crystal; symmetry; functional; density of states N(E) averaged over approximately EF ± 0.2 eV [states/eV per atom]
AsBInSb; #6; PBEsol; 0.135